DFT results

* Ac₂NiOsO₈ (P1̄, #2): r²SCAN+U shifted to the HSE06 gap theoretical absorption onset energy minus bandgap 0.04 eV, energy at which direct absorption first reaches 10 per micrometre 1.41 eV, direct absorption coefficient at 589 nm 12 per μm, ideal solar cell efficiency η (thickness L = 0.5 μm, direct absorption) 31.6 %
* SrPdO₃ (C222₁, #20): r²SCAN shifted to the HSE06 gap theoretical absorption onset energy minus bandgap 0.18 eV, energy at which direct absorption first reaches 10 per micrometre 2.87 eV, direct absorption coefficient at 589 nm 0.00 per μm, ideal solar cell efficiency η (thickness L = 0.5 μm, direct absorption) 8.9 %